First-principles data

## MgCdZnO3 in Cm, [010]–[001] shear strain: +3%
PBEsol+U results
calculated lowest direct bandgap: 1.108 eV

## Hf2Sn2S7Se in Cm, biaxial ε∥ = +1%, (001) plane
DFT-PBEsol results
calculated lowest direct bandgap: 0.235 eV